DFT results

Calculations on an N atom (in Cl2H3HfN2; bonded to 2 H, N and Hf) of the adsorbed product of the step N-HfCl3* + N2H4 → N-HfCl2(NHNH2)* + HCl (earlier: HfCl4 binds at N-H and loses Cl as HCl) on β-Si3N4(0001) with 6.0 NH2 and 6.0 NH per nm² (coverage 0.67 per nm²) with r2SCAN+rVV10 (remark: the product may have lower forms) yield a distance from N to its nearest bonded H neighbour of 1.01 Å, a longest N–H bond of 1.02 Å, a N-N bond distance of 1.44 Å, a length of the N–Hf bond of 2.30 Å and a height above the topmost non-hydrogen atom of the adsorbate-free surface of 2.6 Å.
Calculations on a surface N atom (bonded to 2 H and Si; 0.4 Å below the surface's top heavy atom; one of 4 alike) of (101) face of alpha-cristobalite (SiO2) bearing 4.9 NH2 groups per square nanometer with r2SCAN+rVV10 (remark: one of several forms of this termination; the surface is metastable, as it has a lower form) yield a distance from N to its nearest bonded H neighbour of 1.01 Å, a longest N–H bond of 1.02 Å and a length of the N–Si bond of 1.71 Å.